Compound  Space group  Case  Theory  Remark  Surface energy [J/m²]  experiment
(100)-oriented WYSrNaO6 surface  P2_1  -  DFT-r2SCAN  -  1.14  -
(0001)-oriented Al2ZnAg surface  R3m  -  DFT-r2SCAN  -  0.96  -
(0001)-oriented Bi2AsS surface  R-3m  -  r2SCAN+rVV10  -  0.27  -
(001)-oriented CdAg2SiTe3Se surface  Cm  -  DFT-r2SCAN  may be polar  0.60  -
BaGaN  Cmcm  (101) surface  DFT-r2SCAN  -  0.47  -
Rb2AgIn7  P4mm  (103) surface  DFT-r2SCAN  -  0.46  -
(011)-oriented Na3La2B3O9 surface  Amm2  -  DFT-r2SCAN  -  0.71  -
(21-30)-oriented Rh3MgB2 surface  P6/mmm  -  DFT-r2SCAN  -  1.88  -
(01-12)-oriented Ti3Sc5N8 surface  R-3m  -  DFT-PBEsol  -  1.42  -
(001)-oriented Ga4Ir2Ac surface  Pnma  -  DFT-r2SCAN  -  1.25  -
Fe5Co4  I4/mmm  (210) surface  DFT-r2SCAN  -  2.84  -
Hg7AuIn32Se24  P1  (001) surface  r2SCAN+rVV10  -  0.39  -
(001)-oriented ZnTe surface  P4/nmm  -  r2SCAN+D4  -  0.12  ZnTe (F-43m): surface energy = 0.56 J/m² ((110) face, fracture energy, fracture experiments)
(20-21)-oriented 2H delafossite AlAuO2 surface  -  -  DFT-r2SCAN  may be polar  1.22  -
Zr2Be2In  P4/mbm  (221) surface  DFT-r2SCAN  -  2.10  -
La2Cu5Ga3  Ibam  (021) surface  DFT-r2SCAN  -  1.22  -
(010)-oriented CdMg2SeS2 surface  Cmc2_1  -  DFT-r2SCAN  -  0.53  -
(134)-oriented N6S5 surface  C2/c  -  r2SCAN+rVV10  -  0.19  -
W11Al4  P-1  (1-10) surface  DFT-r2SCAN  -  3.09  -
(103)-oriented Cu2TmSi2 surface  I4/mmm  -  DFT-r2SCAN  -  1.46  -
(010)-oriented VTi2O4 surface  Fdd2  -  r2SCAN+U+rVV10  -  1.61  -
(130)-oriented TiGeSi surface  Cmcm  -  DFT-r2SCAN  -  1.33  -
PrNi4B  P6/mmm  (10-12) surface, no spin  RPBE  -  1.53  -
(001)-oriented FeSn16B7F56 surface  Cm  -  r2SCAN+rVV10  -  0.18  -
(110)-oriented TaNaSiO5 surface  C2/c  -  DFT-r2SCAN  -  1.16  -
(010)-oriented SnAu2TeS2 surface  Imm2  -  r2SCAN+rVV10  -  0.24  -
delafossite LuAgO2  R-3m  (01-15) surface  DFT-r2SCAN  -  1.08  -
(31-1)-oriented Hf2Sc2N3 surface  C2/m  -  DFT-r2SCAN  -  1.58  -
(001)-oriented ThIn2Se3 surface  P2_1/m  -  r2SCAN+rVV10  -  0.18  -
Ga3SiCN3  Pmn21  (160) surface  DFT-r2SCAN  -  2.17  -
(110)-oriented marcasite-type RuSb2 surface  Pnnm  -  DFT-r2SCAN  -  1.29  -
(110)-oriented W8Nb surface  I4/mmm  -  DFT-r2SCAN  -  3.36  -